{"compound": "Tl2Pb2S3", "space_group": "C2/m", "method": "vdW-DF-cx", "remark": "doubtful: the gap is so narrow that the bands may be inverted", "harmonic mean of the directional hole effective masses [mₑ]": 0.197}
{"compound": "AgIn2AlF6", "space_group": "Fm-3m", "method": "DFT-r2SCAN", "harmonic mean of the directional hole effective masses [mₑ]": 1.954, "frequency of the highest optical mode at Γ in the computed cell [cm^-1]": 562.8}
{"compound": "BiAsTe3", "space_group": "Cm", "method": "mBEEF", "harmonic mean of the directional hole effective masses [mₑ]": 0.274}
{"compound": "CsNaLi2Sn2S4", "space_group": "Cm", "method": "DFT-r2SCAN", "harmonic mean of the directional hole effective masses [mₑ]": 1.382}
{"compound": "Cu2Hg2Sc2TeS5", "space_group": "P1", "method": "DFT-PBEsol", "remark": "doubtful", "harmonic mean of the directional hole effective masses [mₑ]": 1.009}
{"compound": "SrSnTe2", "space_group": "Cm", "method": "GLLB-SC", "harmonic mean of the directional hole effective masses [mₑ]": 0.184}
{"compound": "MgGaAlSeS2Te", "space_group": "P1", "method": "DFT-PBEsol", "remark": "doubtful", "harmonic mean of the directional hole effective masses [mₑ]": 0.947}
{"compound": "YNbO4", "space_group": "Cmc2_1", "method": "DFT-r2SCAN", "remark": "doubtful", "harmonic mean of the directional hole effective masses [mₑ]": 2.173}
{"compound": "Rb2Ag2ThS4", "space_group": "C2/m", "method": "rev-vdW-DF2", "remark": "doubtful", "harmonic mean of the directional hole effective masses [mₑ]": 0.870}
{"compound": "Zn4HgSeTe4", "space_group": "I-4", "method": "WC", "harmonic mean of the directional hole effective masses [mₑ]": 0.151}
{"compound": "Sr2MgO2ClBr", "space_group": "I4mm", "method": "MS1", "harmonic mean of the directional hole effective masses [mₑ]": 1.613}
{"compound": "Ba2ZrPbO6", "space_group": "I4/m", "method": "DFT-PBEsol", "remark": "doubtful", "harmonic mean of the directional hole effective masses [mₑ]": 2.668}